DFT results

The reaction Si2H6(g) → Si2H5* + H* (dissociative adsorption) at the two atoms of the upper terrace's last dimer (bare Si and bare Si) on otherwise H-covered Si(001)-2×1 with rebonded SB steps (4.73 nm² cell) was studied in r2SCAN+rVV10 (remark: a bare dimer is flat rather than buckled in some state), where its Si-Si bond length of the newly formed bond in the product equals 2.36 Å and its d(H-Si) of the new bond, product equals 1.49 Å.